DFT results

| crystal | case | theory | remark | equilibrium trap charge state with the Fermi level at E_v of Al0.25Ga0.75N [e] | q(E_F = E_CBM), Al0.25Ga0.75N [e] |
|---|---|---|---|---|---|
| N on O's site near the interface of SiO2 on the polar faces of Al0.25Ga0.75N | 2.1 Å into the amorphous SiO2 from interface 2, the N face, (000-1), of Al0.25Ga0.75N against SiO2, at a site bonded to 1 Ga + 1 Si | hybrid DFT (HSE06) | one site in one model; shallow levels aren't counted | 2 | -1 |